First-principles data

We ran HSE06 on r2SCAN geometries on an In atom (neighbours O at 2.16, 2.17, 2.18, 2.20, 2.22 and 2.28 Å; nearest metal Ga at 3.24 Å; 5.4 Å from the defect) at an O vacancy holding one H (charge 0; as H on metal; the missing O was bonded to 2 In and 2 Ga; nearest metals Ga at 2.0 Å, Ga at 2.0 Å, In at 2.5 Å, In at 2.5 Å and In at 3.5 Å) in amorphous In-Ga-Zn oxide (In:Ga:Zn = 2:3:1) (remark: a learned potential made the glass; this form is never the stable one in HSE06) and found that its local s spin magnetization inside the PAW sphere is 0.003 electrons, its p contribution to the atom's net spin in its projector augmented-wave (PAW) sphere is 0.002 electrons and its d-orbital spin population in the atom's PAW sphere is 0.001 electrons.